clean AlN(10-10) surface with an adsorbed Ni_6 cluster, most stable structure located, not reacted with the substrate | rev-vdW-DF2 (remark: the same calculation in r2SCAN+rVV10 missed its lab check) | Eb/n relative to isolated adatoms (positive = attractive): 0.81 eV | detachment energy of one atom to an isolated adatom: 0.88 eV